Simulation summary

PtAl2 (Fm-3m, cubic), Ag diffusing by the vacancy mechanism, substituting for Al, as a complex with a vacant Al site; r2SCAN; Bader charge of Ag (at the transition state) -0.21 e; magnetic moment of Ag (at the transition state) 0 μB; relaxation volume (at the transition state) 0.3 Å³; shortest Ag-Pt distance (at the transition state) 2.67 Å; shortest Ag-Al distance (at the transition state) 2.75 Å
interstitial Ag in amorphous W64B20N16, relaxation started from the biggest holes in the network, averaged over sites; r2SCAN (remark: a learned potential made the glass); Bader charge of Ag (at rest) -0.31 e; Bader volume of Ag (at rest) 16.0 Å³; magnetic moment of Ag (at rest) 0 μB; distance from Ag to its nearest atom (at rest) 2.36 Å
NbN (P-6m2, hexagonal), Ag hopping between interstitial positions; r2SCAN; Bader charge of Ag (in the lowest state) -0.25 e; magnetic moment of Ag (in the lowest state) 0 μB; relaxation volume (in the lowest state) 24.0 Å³; shortest Ag-N distance (in the lowest state) 1.99 Å; shortest Ag-Nb distance (in the lowest state) 2.43 Å
ZrC (Fm-3m, cubic), Ag diffusing by the vacancy mechanism, substituting for C, as a complex with a vacant C site; r2SCAN; Bader charge of Ag (at the transition state) -0.77 e; magnetic moment of Ag (at the transition state) 0 μB; relaxation volume (at the transition state) 22.5 Å³; shortest Ag-C distance (at the transition state) 2.30 Å; shortest Ag-Zr distance (at the transition state) 2.57 Å
additional silver atom in an a-C:H matrix with 36 atomic percent hydrogen, in charge state +1, mean value across supercells; r2SCAN (remark: the glass is a bond-switching model); Bader charge of Ag (at the start of migration) 0.52 e; net spin moment (at the start of migration) 0.0 μB; distance from Ag to its nearest atom (at the start of migration) 2.15 Å; strain energy of the glass (at the start of migration) 0.15 eV
interstitial Ag in amorphous Ta2O5, in charge state +1, mean value across supercells; r2SCAN (remark: a learned potential made the glass); Bader charge of Ag (at the transition state of migration) 0.66 e; net spin moment (at the transition state of migration) 0.0 μB; distance from Ag to its nearest atom (at the transition state of migration) 2.14 Å; strain energy of the glass (at the transition state of migration) 0.84 eV
Nb4N3 (I4/mmm, tetragonal), Ag hopping between interstitial positions; r2SCAN; Bader charge of Ag (in the lowest state) -0.86 e; magnetic moment of Ag (in the lowest state) 0 μB; relaxation volume (in the lowest state) 16.6 Å³; shortest Ag-Nb distance (in the lowest state) 2.44 Å; shortest Ag-N distance (in the lowest state) 3.08 Å
single Ag adatom on free-standing pristine monolayer 1H-WSe2 under 4% biaxial tensile strain, adatom at its binding site; r2SCAN+rVV10; Bader charge of Ag 0.15 e; Hirshfeld moment of Ag 0.50 μB; net spin moment 1 μB; shortest Ag-Se distance 2.86 Å
an extra Ag atom in amorphous Zr2Al2O7, charge +1, mean over cells' lowest sites; r2SCAN (remark: a learned potential made the glass); Bader charge of Ag 0.64 e; net spin moment 0.0 μB
Ag_i in a-SiCN:H ([H] = 39 at.%), charge +1 e, most stable site in each amorphous cell, cell-averaged; r2SCAN (remark: the glass is a bond-switching model); Bader charge of Ag 0.55 e; net spin moment 0.0 μB